We ran scalar-relativistic CCSD(T) on a pair of neutral B and Al atoms in vacuum (lowest electronic state found, relative to the separate atoms) (remark: not checked against measurements) and found that its interaction energy (0.07 Å apart) is 8519.2 eV, its interaction energy (0.1 Å apart) is 5078.3 eV, its interaction energy (0.125 Å apart) is 3568.2 eV, its interaction energy (0.15 Å apart) is 2629.7 eV, its interaction energy (0.2 Å apart) is 1591.1 eV and its interaction energy (0.25 Å apart) is 1069.2 eV.